Computed values

Formula  Space group  Case  Theory  Remark  Result
TiMoS4  P-6m2  -1.5% uniaxial strain along [1-100]  GFN1-xTB (tight binding)  doubtful: it relaxed to a cell whose proportions differ from the given one's by over 8%  total energy per atom referenced to zero strain 1.473 meV per atom; uniaxial normal stress (compression negative) -1.866 GPa
tetragonal In<sub>2</sub>SbAs  P-4m2, No. 115  +3% biaxial strain in the (001) plane, other dimensions held  DFT-LDA  -  total energy per atom referenced to zero strain 17.96 meV per atom; average in-plane stress (tensile positive) 2.954 GPa